- monoclinic ZnBi2F8 (#12): HSE06 hybrid DFT softest optical mode frequency at q = 0 (negative if unstable) 83.46 cm^-1
- ZnHgSe2 (Cm), +2% uniaxial strain along [001], other dimensions held: Stillinger-Weber (force field) softest optical mode frequency at q = 0 (negative if unstable) 51.74 cm^-1
- tetragonal SrCo2Pb2 (#139), using the SrCo2Sn2 cell parameters: DFT (PBEsol) softest optical mode frequency at q = 0 (negative if unstable) 50.64 cm^-1
- NbRuO4 (Cmmm): CHGNet 0.3.0 (machine-learned potential) softest optical mode frequency at q = 0 (negative if unstable) -141.4 cm^-1